Calculated properties

## migration of atomic sulfur into the Rh(211) stepped surface, starting at the energetically preferred surface site and ending at the preferred site in the first 2.15 Å below the surface, 1.4 S atoms/nm²
rev-vdW-DF2 + harmonic transition-state theory results
remark: not checked against measurements; rough, as the saddle is mainly a motion of other atoms; the saddle leads to a state with a displaced host atom
base-10 logarithm of the rate constant in s⁻¹ at 200 °C: -18.6
base-10 logarithm of the rate constant in s⁻¹ at 300 °C: -13.2
base-10 logarithm of the rate constant in s⁻¹ at 400 °C: -9.4

## O diffusing inward at the Si-terminated C49-TiSi2(021) surface, axes a < c < b, 1.2 O atoms/nm², from its most stable site up to 2.37 Å deep to that 2.37 to 4.73 Å deep
rev-vdW-DF2 + harmonic transition-state theory results
remark: not checked against measurements; the real surface would probably be partly covered by its own adatoms; metastable, as a structure with a displaced host atom lies lower
base-10 logarithm of the rate constant in s⁻¹ at 200 °C: 1.6
base-10 logarithm of the rate constant in s⁻¹ at 300 °C: 3.6
base-10 logarithm of the rate constant in s⁻¹ at 400 °C: 5.0

## migration of the P atom from a deeper site toward the Si-terminated (011) surface of IrSi, b < a < c setting, 1.3 P/nm², from the most stable site 2.15–4.3 Å deep to the most stable site within 2.15 Å of the surface
rev-vdW-DF2 + harmonic transition-state theory results
remark: not checked against measurements; a whole plane shifted sideways, so it may depend on the slab's size; the saddle leads to a state with a displaced host atom
base-10 logarithm of the rate constant in s⁻¹ at 200 °C: 4.3
base-10 logarithm of the rate constant in s⁻¹ at 300 °C: 5.8
base-10 logarithm of the rate constant in s⁻¹ at 400 °C: 6.9

## F out-diffusion at the Si/Ti-terminated Ti5Si3(0001) surface, F overlayer of areal density 4.2 nm⁻² (2 atoms per cell), most weakly held atom rising from its optimal site 2.15 to 4.3 Å beneath the surface to its optimal site no more than 2.15 Å beneath it, remainder left adsorbed
rev-vdW-DF2 + harmonic transition-state theory results
remark: not checked against measurements
base-10 logarithm of the rate constant in s⁻¹ at 200 °C: -11.0
base-10 logarithm of the rate constant in s⁻¹ at 300 °C: -6.9
base-10 logarithm of the rate constant in s⁻¹ at 400 °C: -4.0

## outward diffusion of O at the Mo/Si-terminated tetragonal MoSi2(110) surface, 1.9 O atoms/nm², from its most stable site 2.15 to 4.3 Å deep to that up to 2.15 Å deep
r2SCAN+rVV10 + harmonic transition-state theory on rescaled rev-vdW-DF2 geometries and vibrations results
remark: not checked against measurements
base-10 logarithm of the rate constant in s⁻¹ at 200 °C: 4.3
base-10 logarithm of the rate constant in s⁻¹ at 300 °C: 5.8
base-10 logarithm of the rate constant in s⁻¹ at 400 °C: 6.9